{"formula": "FeNiZn2", "sg": "#123", "xc": "HSE06", "wavenumber of the lowest-lying optical phonon at the Brillouin zone centre (negative if imaginary) [cm⁻¹]": 110.3}
{"formula": "CdIn2SnN4", "sg": "#121", "xc": "PBEsol", "wavenumber of the lowest-lying optical phonon at the Brillouin zone centre (negative if imaginary) [cm⁻¹]": 106.2}
{"formula": "indium tantalate", "sg": "#216", "xc": "PBEsol", "wavenumber of the lowest-lying optical phonon at the Brillouin zone centre (negative if imaginary) [cm⁻¹]": 19.94, "relative permittivity εr (electronic contribution, averaged over directions)": 2.306, "directionally averaged long-wavelength refractive index": 1.518, "optical birefringence (extraordinary minus ordinary)": 0.000}
{"formula": "cubic antiperovskite Sr3PbO", "xc": "PET-OMAD-S (machine-learned potential)", "wavenumber of the lowest-lying optical phonon at the Brillouin zone centre (negative if imaginary) [cm⁻¹]": 70.20}
{"formula": "CsCl-type CoSi", "sg": "Pm-3m", "case": "-0.75% biaxial strain in the (001) plane", "xc": "r²SCAN", "wavenumber of the lowest-lying optical phonon at the Brillouin zone centre (negative if imaginary) [cm⁻¹]": 295.9}
{"formula": "α-germanium selenide", "xc": "r2SCAN+rVV10", "wavenumber of the lowest-lying optical phonon at the Brillouin zone centre (negative if imaginary) [cm⁻¹]": 34.32}
{"formula": "HfRhPtAl", "sg": "I-4m2", "xc": "PET-OMat-S (machine-learned potential)", "wavenumber of the lowest-lying optical phonon at the Brillouin zone centre (negative if imaginary) [cm⁻¹]": 92.95}
{"formula": "Cs2TiSe3", "sg": "#63", "case": "same cell size and shape as Cs2ZrSe3", "xc": "r²SCAN", "wavenumber of the lowest-lying optical phonon at the Brillouin zone centre (negative if imaginary) [cm⁻¹]": 22.24}